Calculated properties

W2Mo2Se7Te (Pm) by PBE+D3(BJ) (remark: doubtful) => effective mass of electrons 0.79 m_e
Ca<sub>2</sub>BaS<sub>3</sub> (P-3m1) by AM05 => effective mass of electrons 0.41 m_e
SnSi<sub>4</sub>C<sub>5</sub> (R3m) by DFT (PBEsol) => effective mass of electrons 0.38 m_e
BiSc<sub>3</sub>O<sub>6</sub> (R3) by DFT (PBE) => effective mass of electrons 1.31 m_e
ZrTiO4 (Pmn21), -2% biaxial strain in the (001) plane by DFT-LDA => effective mass of electrons 3.17 m_e
HgAg<sub>2</sub>GeS<sub>4</sub> (I-4) by PBE+D3(BJ) => effective mass of electrons 0.07 m_e
AlGaO<sub>3</sub> (Cm) by DFT-LDA => effective mass of electrons 0.33 m_e
B6N5As (R32) by rev-vdW-DF2 (remark: doubtful) => effective mass of electrons 0.73 m_e